Calculated properties

| compound | system | theory | remark | result |
|---|---|---|---|---|
| AlMe2Cl adsorbed on a free monolayer of MoS2 | molecular adsorption, coverage 0.72 nm⁻² | r2SCAN+rVV10 | - | net charge of the adsorbed species by Bader partitioning 0.02 e; ΔE_vac on adsorption 0.34 eV |
| CH₃CH₂CH₂CH₂ adsorbate on the Co/Si-terminated CoSi(100) facet | - | rev-vdW-DF2 | - | net charge of the adsorbed species by Bader analysis -0.58 e; adsorption-induced work function change at a coverage of one adsorbate per 1.17 nm² -0.55 eV; highest harmonic wavenumber of the adsorbate 3008 1/cm |
| CH₃C(C)CHC(C)CH₂ adsorbed on the Ru(0001) surface precovered with 3.9 × 10^14 O atoms/cm² | lateral cell area: 1.02 nm² | rev-vdW-DF2 | - | net charge of the adsorbed species by Bader analysis -0.91 e; work function shift upon adsorption -0.78 eV; highest harmonic wavenumber of the adsorbate 3139 1/cm |
| atomic Si adsorbed on Si-terminated NiSi2(111) | - | rev-vdW-DF2 | - | net charge of the adsorbed species by Bader analysis 0.14 e; adsorption-induced work function change at a coverage of one adsorbate per 1.15 nm² 0.15 eV; highest harmonic wavenumber of the adsorbate 260 1/cm |
| Sn(NMe2)4 adsorbed on bare Ir(111) | coverage 0.98 per nm², intact | r2SCAN+rVV10 | partly dissociated, with a bond stretched by over 18%; at best metastable, as a reacted form is lower in r2SCAN+rVV10 | net charge of the adsorbed species by Bader partitioning 0.10 e; Δφ upon adsorption -1.40 eV |
| SiH2OC(CH3)(CHC(CH3)(O)) adsorbed on Sc/Si-terminated ScSi(010) (axes c < a < b) | - | rev-vdW-DF2 | the program warned about an electronic state | net charge of the adsorbed species by Bader analysis -1.96 e; adsorption-induced work function change at a coverage of one adsorbate per 1.16 nm² 0.53 eV; highest harmonic wavenumber of the adsorbate 3056 1/cm |
| MoO2(C2H4)Br adsorbed on Mo(110) | - | rev-vdW-DF2 | - | net charge of the adsorbed species by Bader analysis -2.67 e; adsorption-induced work function change at a coverage of one adsorbate per 1.12 nm² -0.70 eV; highest harmonic wavenumber of the adsorbate 2995 1/cm |
| pyrrolidine adsorbed on bare Cu(111) | molecular adsorption, coverage 1.14 nm⁻² | r2SCAN+rVV10 | - | net charge of the adsorbed species by Bader partitioning 0.05 e; Δφ upon adsorption -1.30 eV |
| Co(CH3CH(CH3)NCHCNCH(CH3)CH3)(iPr-dad) adsorbed on Si-terminated CoSi2(111) | iPr-dad: 1,4-diisopropyl-1,4-diazabutadiene | rev-vdW-DF2 | close to its periodic image, so may depend on the cell's size | net charge of the adsorbed species by Bader analysis -2.42 e; adsorption-induced work function change at a coverage of one adsorbate per 1.49 nm² -1.70 eV; highest harmonic wavenumber of the adsorbate 3044 1/cm |
| EtSH adsorbed on fluorinated rutile TiO2(110), with 5.2 terminal F and 5.2 bridging F per nm² | molecular adsorption, coverage 0.87 nm⁻² | r2SCAN+rVV10 | the surface is metastable, as it has a lower form | net charge of the adsorbed species by Bader partitioning 0.29 e; ΔE_vac on adsorption -1.01 eV |
| Ti(0001) with adsorbed TiCl₄ and no other surface species or termination layer | molecular adsorption, coverage 0.84 nm⁻² | r2SCAN+rVV10 | partly dissociated, with a bond stretched by over 18%; may include a change of the slab's magnetic state; the slab's magnetism is unchecked; the slab's magnetism is probably much exaggerated; at best metastable, as a reacted form is lower in r2SCAN+rVV10; some Bader basins are ill defined | net charge of the adsorbed species by Bader partitioning -2.44 e |
| CH₃O* on the Mo/N-terminated β-Mo₂N(001) surface | - | rev-vdW-DF2 | - | net charge of the adsorbed species by Bader analysis -0.55 e; adsorption-induced work function change at a coverage of one adsorbate per 1.08 nm² -0.08 eV; highest harmonic wavenumber of the adsorbate 2952 1/cm |